HSE06 run on AlY3O (Pm-3m, #221) (remark: without LO-TO splitting) finished: top zone-centre optical mode = 416 1/cm
SG4 run on Cu2Mg2Ba (I4/mmm, #139), ε_[001] = -0.75%, uniaxial finished: mean density of states in a window of roughly ±0.2 eV centred on E_F = 0.581 states/eV per atom, energy relative to the unstrained structure = 0.213 meV atom⁻¹, uniaxial normal stress (compression negative) = -0.251 GPa
MACE-MPA-0 (machine-learned potential) run on AgPdCuSn (I-4m2) (remark: without LO-TO splitting) finished: top zone-centre optical mode = 165 1/cm
r2SCAN run on Al3AgIr2Zr3 (P-62m, #189) finished: V/N = 18 Å3/atom